Calculated properties

| formula | case | theory | remark | E(+2/+1) − EV, with EV of In₀.₅Ga₀.₅As [eV] |
|---|---|---|---|---|
| near-interface V_As plus F for Al₂O₃ on As-terminated In₀.₅Ga₀.₅As(001) | interface 1 (Al₂O₃ on the upper As-terminated In₀.₅Ga₀.₅As(001) face), 1.1 Å into the In₀.₅Ga₀.₅As | HISS | one site in one model; one charge is only metastable; the same calculation in HSE06 missed its lab check | 0.89 |